Task: estimate the HSE06 result for a Mg atom occupying a B lattice site neighboring a C atom occupying a B lattice site in h-boron nitride [P63/mmc] (q = +1, S = 1/2, approximately C1 symmetry, experimental lattice).
Answer: net spin magnetization summed over all B sites 0.02 electrons, net spin magnetization summed over all C sites 0.00 electrons, net spin magnetization summed over all Mg sites 0.00 electrons and net spin magnetization summed over all N sites 0.98 electrons